When Mn<sub>13</sub>Fe<sub>2</sub> (space group #12) is calculated with DFT-r2SCAN, the volume is 13.7 Å³ per atom. When Bi11In20AsSe48 (space group F222) is calculated with HSEsol, the volume is 27.7 Å³ per atom.